First-principles data

According to DFT (r2SCAN), a (100) slab of Hf₆TcFe₅ (space group #71) (spin-unpolarized) has an E_vac − E_F of 4.40 eV. At the hybrid DFT (HSE06) level, Mg₂ScSbO₆ (space group #146) shows a theoretical lowest direct bandgap of 5.90 eV, a crystal density of 4.73 g/cm^3 and an energy relative to the most stable decomposition products of -5 meV/atom. At the DFT (r2SCAN) level, a (100) slab of CuMg₃O₄ (space group #139) shows a surface energy per unit area of 0.91 J m-2. According to r²SCAN+rVV10, Nd₂Zr₃O₈Cl₂ (space group #60) has a G-modulus of 41 GPa and a Young's modulus E of 104 GPa. According to hybrid DFT (HSE06), Cs₂MgH₄ (space group #139) has a theoretical band gap of 3.99 eV. At the DFT (r2SCAN) level, a (100) slab of Zr₅Bi (space group #65) shows an E_vac − E_F of 3.71 eV. According to hybrid DFT (HSE06), Ga₂AlPSe₃ (space group #8) has a theoretical lowest direct bandgap of 1.65 eV and a bandgap calculated with spin–orbit coupling (SOC) of 1.58 eV. At the DFT (r2SCAN) level, Ca₃Ni₂H₉ (space group #164) shows a bulk elastic modulus of 72 GPa. According to DFT (r2SCAN), a (011̄2) slab of Fe₃Co₄Ge₂ (space group #164) has a surface energy per unit area of 2.12 J m-2. At the DFT (r2SCAN) level, Hf₄BN₂ (space group #166) shows a net magnetic moment μ of 0.00 μ_B/atom. At the r²SCAN+rVV10 level, CaAl2As2 (space group R-3m) shows a crystal density of 3.51 g/cm^3, an energy relative to the most stable decomposition products of 34 meV/atom and an E_coh of 3.98 eV atom⁻¹. According to rev-vdW-DF2, Cl (space group #64) has a crystal density of 2.28 g/cm^3 and an energy relative to the most stable decomposition products of -205 meV/atom. Measurements on it find a density of 2.038 g/cm³ (solid, 172.17 K, solid at melting point). At the G0W0 with spin-orbit coupling level, Zn₂Ge₂Sb₃P (space group #5) shows a theoretical band gap of 0.63 eV. At the DFT (r2SCAN) level, C54 TiSi2 (space group Fddd) shows a crystal density of 4.12 g/cm^3, an energy relative to the most stable decomposition products of 23 meV/atom, an E_coh of 5.20 eV atom⁻¹ and an electronic DOS g(E_F) of 0.35 per eV per atom. When it is measured, the density is 4 g/cm³ (300 K). At the DFT (r2SCAN) level, Bi2Au4O5 (space group Pnna) shows a volume of 16.9 Å3/atom. At the DFT (r2SCAN) level, In₂Bi (space group #194) shows a volume of 29.0 Å3/atom.